DFT results

According to HSE06 on r²SCAN geometries, an O atom (bonded to 2 In, 1 Ga and 1 Zn; 3.43 Å from the defect) at an O vacancy holding one H (charge -1; as H on metal; the missing O was bonded to 1 In, 1 Ga and 1 Zn; nearest metals Ga at 1.4 Å, In at 1.7 Å, Zn at 2.2 Å, Zn at 3.3 Å and In at 3.5 Å) in InGaZnO4 (amorphous) (remark: such values missed their lab check; a learned potential made the glass; metals trap two of the electrons, and in HSE06 such forms are almost never as stable as charge +1) has a ¹⁷O quadrupolar coupling constant C_Q of 3.78 MHz.